Computed values

Formula & Symmetry & Case & Functional & Remark & Result \\
\hline
CaCuSn & P31m & neutral Sn vacancy (V(Sn)), 27 atoms/cell & r²SCAN+SOC & - & electronic DOS in a window of about ±0.4 eV centered on the Fermi energy 0.491 states/eV per atom \\
In3Ga2Te5 & C2/m & - & r²SCAN & - & electronic DOS in a window of about ±0.4 eV centered on the Fermi energy 0.405 states/eV per atom \\
YRhAl5 & P4/mmm & neutral Rh vacancy, 56-atom cell & r²SCAN+rVV10+SOC & doubtful & electronic DOS in a window of about ±0.4 eV centered on the Fermi energy 0.247 states/eV per atom \\
In2BNP2 & P3m1 & neutral O at an interstitial site (O(i)), 24 atoms/cell & LDA & - & electronic DOS in a window of about ±0.4 eV centered on the Fermi energy 0.098 states/eV per atom \\
Mg9Si5 & P63/m & Sb substituting for Mg (11-fold site), 1 in 18 & MS-PBEl & - & electronic DOS in a window of about ±0.4 eV centered on the Fermi energy 0.141 states/eV per atom \\
TiPdNiAl & F-43m & neutral Ti vacancy, 32-atom cell & GGA-PBEsol & - & electronic DOS in a window of about ±0.4 eV centered on the Fermi energy 0.684 states/eV per atom \\
Sc2CuGe2 & C2/m & - & GGA-PBEsol & - & electronic DOS in a window of about ±0.4 eV centered on the Fermi energy 0.569 states/eV per atom \\
Y4PtGa12 & Im-3m & - & r²SCAN & - & electronic DOS in a window of about ±0.4 eV centered on the Fermi energy 0.227 states/eV per atom \\
Nb5Mo & C2/m & - & HSEsol & - & electronic DOS in a window of about ±0.4 eV centered on the Fermi energy 0.998 states/eV per atom \\
TaRu3B & Pm-3m & Mo atom occupying a Ta lattice site (Mo(Ta)), site fraction 1/8 & r²SCAN & - & electronic DOS in a window of about ±0.4 eV centered on the Fermi energy 0.318 states/eV per atom \\
Mg5Sc4 & I4/mmm & In atom occupying a Mg lattice site (In(Mg)) (next to 8 Mg and 4 Sc), In doping level: 5% & r²SCAN+SOC & - & electronic DOS in a window of about ±0.4 eV centered on the Fermi energy 0.905 states/eV per atom \\
Y2PdAu3Al4 & P-4m2 & Pt atom occupying a Pd lattice site (Pt(Pd)), site fraction 1/4 & HSE & - & electronic DOS in a window of about ±0.4 eV centered on the Fermi energy 0.385 states/eV per atom \\
TaNiTe2 & Pmna & - & r²SCAN+rVV10 & - & electronic DOS in a window of about ±0.4 eV centered on the Fermi energy 0.435 states/eV per atom \\
Ag13In3 & Amm2 & Sn atom occupying an In lattice site (Sn(In)) (next to 11 Ag and 1 In), site fraction 1/6 & GGA-PBEsol & - & electronic DOS in a window of about ±0.4 eV centered on the Fermi energy 0.265 states/eV per atom \\
CaPd4Ge2 & P4_2/mnm & Ag atom occupying a Pd lattice site (Ag(Pd)), site fraction 1/16 & optB88-vdW & - & electronic DOS in a window of about ±0.4 eV centered on the Fermi energy 0.457 states/eV per atom \\
W8Ge2GaSi13 & Cm & intermediate pair & GGA-PBEsol & doubtful: the cell isn't fully relaxed & electronic DOS in a window of about ±0.4 eV centered on the Fermi energy 0.202 states/eV per atom; energy of the pair relative to the two isolated defects 0.256 eV \\
Ba2CaReO6 & Fm-3m & La atom occupying a Ba lattice site (La(Ba)), site fraction 1/8 & vdW-DF-cx & - & electronic DOS in a window of about ±0.4 eV centered on the Fermi energy 0.529 states/eV per atom \\
Ta3Ti2V2C7 & R-3m & Ge atom occupying a C lattice site (Ge(C)) (next to 3 Ta and 3 Ti), Ge doping level: 14.3% & r²SCAN+D3(BJ) & - & electronic DOS in a window of about ±0.4 eV centered on the Fermi energy 0.407 states/eV per atom \\
V5Se4 & I4/m & - & rMS-RPBEl & - & electronic DOS in a window of about ±0.4 eV centered on the Fermi energy 0.698 states/eV per atom \\
WCo8 & I4/mmm & - & r²SCAN+rVV10 & - & electronic DOS in a window of about ±0.4 eV centered on the Fermi energy 1.014 states/eV per atom; near-EF spin polarization -38.60 %; highest spin magnetic moment among all atomic sites 1.765 μ_B \\
Zr5NbAu2 & P-4m2 & - & optB88-vdW & - & electronic DOS in a window of about ±0.4 eV centered on the Fermi energy 0.955 states/eV per atom \\
Nb2WMo & F-43m & neutral Nb vacancy (V(Nb)) (next to 4 Mo and 4 Nb), 32 atoms/cell & GGA-PBEsol & - & electronic DOS in a window of about ±0.4 eV centered on the Fermi energy 0.735 states/eV per atom \\
YAu2GaAl & P4/nmm & neutral Al vacancy (V(Al)), 30 atoms/cell & GGA-PBEsol & - & electronic DOS in a window of about ±0.4 eV centered on the Fermi energy 0.507 states/eV per atom \\
Ta2W2SSe7 & P3m1 & neutral Ta vacancy (V(Ta)) (site 1 of 2), 48 atoms/cell & LDA & - & electronic DOS in a window of about ±0.4 eV centered on the Fermi energy 0.318 states/eV per atom \\